When SrFI on ZrNBr is calculated with r²SCAN+rVV10 with HSE06 band edges (remark: this method failed a lab check: barrier for holes), the valence band discontinuity ΔEv (positive if higher in ZrNBr) is 0.189 eV.
We ran r²SCAN+rVV10 on P63/mmc K3Sb(0001) on I-42d CuInSe2(103) and found that its work of separation per unit area is 0.891 J/m2, its shortest nearest-neighbour distance across the interface is 2.68 angstrom and its interface dipole is -3.27 eV.
We ran r²SCAN+rVV10 on hexagonal C(0001) covered by Bi3Se4(0001) and found that its work of separation per unit area is 0.289 J/m2, its shortest nearest-neighbour distance across the interface is 3.70 angstrom and its contact potential difference (CPD) is 0.307 eV.
We ran r²SCAN with hybrid band edges on amorphous Sr0.7Zr0.3O1.3 on top of GaN (remark: a learned potential made the glass; this method failed a lab check: barrier for electrons) and found that its CBO (Sr0.7Zr0.3O1.3 relative to GaN) is 1.83 eV.
When hexagonal C(0001) covered by PtCoO2(0001) is calculated with r²SCAN+rVV10, the work of separation per unit area is 1.44 J/m2, the shortest nearest-neighbour distance across the interface is 2.19 angstrom and the contact potential difference (CPD) is 0.869 eV.
We ran r²SCAN+rVV10 with HSE06 band edges on the Cu2CdSiS4(010)/HfSe2(0001) heterojunction and found that its valence band discontinuity ΔEv (positive if higher in Cu2CdSiS4) is 0.0589 eV and its conduction band discontinuity ΔEc (positive if higher in Cu2CdSiS4) is 1.42 eV.
We ran r²SCAN+rVV10 on Cu(100) covered by TaSb2(20-1) and found that its work of separation per unit area is 2.10 J/m2, its shortest nearest-neighbour distance across the interface is 2.43 angstrom and its contact potential difference (CPD) is 0.286 eV.
We ran HSE06 + spin-orbit coupling on In0.25Ga0.75As/ZnS0.0625Se0.9375 on In0.25Ga0.75As(110) (remark: this method failed a lab check: barrier for electrons) and found that its conduction band discontinuity ΔEc (positive if higher in ZnS0.0625Se0.9375) is 0.287 eV.
When InGaN2(100) [wurtzite (11-20)] covered by Cu(100) is calculated with r²SCAN+rVV10, the shortest nearest-neighbour distance across the interface is 1.99 angstrom and the interface dipole is 0.429 eV.
When P31c Si3N4(10-10) on Fm-3m CaF2(110) is calculated with r²SCAN+rVV10 with HSE06 band edges, the valence band discontinuity ΔEv (positive if higher in Si3N4) is 3.79 eV and the conduction band discontinuity ΔEc (positive if higher in Si3N4) is 0.436 eV.
When PbTe(100) covered by TaMoN(001) is calculated with r²SCAN+rVV10, the shortest nearest-neighbour distance across the interface is 2.97 angstrom and the interface dipole is -0.901 eV.
When the RbSmS2(0001)/rhombohedral Al2O3(0001) heterojunction is calculated with r²SCAN+rVV10 with HSE06 band edges (remark: 4f levels left out), the valence band discontinuity ΔEv (positive if higher in RbSmS2) is 2.62 eV and the conduction band discontinuity ΔEc (positive if higher in RbSmS2) is -2.49 eV.
When the (110) surface of tetragonal SiS2 in I-42d is calculated with r²SCAN, the γ_surf is 0.67 J/m2.
When the 1L GaTe/Au(111) interface is calculated with r²SCAN+rVV10, the ideal work of separation (unrelaxed) is 0.641 J/m2, the height of the monolayer above the substrate surface is 2.78 angstrom, the WF of the contact is 5.12 eV and the shift of the vacuum level caused by the 2D overlayer is -0.963 eV.
We ran r²SCAN+rVV10 with HSE06 band edges on the interface between Pd(111) and Mg-ended KMgF3(001) (cubic perovskite type) and found that its electron barrier height is 5.24 eV.
We ran r²SCAN on orthorhombic LaPtGe2 in Immm, orthorhombic and found that its crystallographic density Dx is 9.53 g cm⁻³, its energy relative to competing phases is 20 meV per atom, its energy of cohesion is 5.33 eV atom⁻¹ and its electronic density of states at the Fermi level N(EF) is 0.31 per eV per atom.
When Fm-3m Cu(111) on Fm-3m GeTe(100) is calculated with r²SCAN+rVV10, the shortest nearest-neighbour distance across the interface is 2.50 angstrom and the interface dipole is 0.683 eV.
When the interface between Ag(111) and YF3(010) (β-YF3 type) is calculated with r²SCAN+rVV10 (remark: this method failed a lab check: a work of adhesion's change between two substrates), the interface separation energy is 0.380 J/m2, the work of adhesion (capped at twice the metal surface energy) is 0.378 J/m2 and the Young–Dupré contact angle is 134 °.
We ran HSE on cubic Pb2Y2O7 in Fd-3m, cubic and found that its computed lowest direct bandgap is 2.32 eV and its computed energy gap including spin-orbit interaction is 2.27 eV.
When the interface of In0.6875Al0.3125P with In0.5Ga0.5As, (001) orientation, at the in-plane lattice constant of InP is calculated with HSE06 + spin-orbit coupling, the conduction band discontinuity ΔEc (positive if higher in In0.5Ga0.5As) is -0.711 eV, the valence band discontinuity ΔEv (positive if higher in In0.6875Al0.3125P) is -0.472 eV, the computed energy gap of In0.6875Al0.3125P is 1.83 eV and the computed energy gap of In0.5Ga0.5As is 0.652 eV.
When Bi2Te3/PtS2 bilayer is calculated with r²SCAN+rVV10, the interlayer binding energy per unit area is 14.5 meV/Å^2, the vdW gap width is 3.44 angstrom and the interface dipole is -0.158 eV.
We ran r²SCAN on Bi on SiGe(110) and found that its interfacial energy σ is 0.606 J/m2.
We ran r²SCAN+rVV10 on SrN2O6(100) covered by NaCl(100) and found that its work of separation per unit area is 0.184 J/m2, its shortest nearest-neighbour distance across the interface is 2.57 angstrom and its interface dipole is 0.210 eV.
We ran r²SCAN+rVV10 with HSE06 band edges on Amm2 La4O4Se3(010) on Fm-3m GeTe(100), fit 2 and found that its valence band discontinuity ΔEv (positive if higher in La4O4Se3) is -1.08 eV and its conduction band discontinuity ΔEc (positive if higher in La4O4Se3) is 0.871 eV.